{"compound": "Sr2Ge", "space_group": "Pnma", "method": "DFT-HSE06", "theoretical minimum vertical gap between the valence and conduction bands [eV]": 0.74, "bandgap calculated with spin–orbit coupling (SOC) [eV]": 0.74}
{"compound": "InNi₄Sc", "space_group": "F-43m", "method": "DFT-r2SCAN", "ρ [g/cm^3]": 8.18, "energy relative to the most stable decomposition products [meV per atom]": -55, "total DOS at the Fermi energy [per eV per atom]": 0.74}